First-principles data

r²SCAN predicts that C5H11N in P21/c has a r2SCAN gap without SOC of 4.73 eV. r²SCAN predicts that monoclinic Pd₄Ti₂HfAs₄ in Pm has an average Bader volume of Hf of 13.4 Å3, an average Bader volume of Ti of 10.7 Å3, an average Bader volume of Pd of 17.9 Å3 and an average Bader volume of As of 20.4 Å3.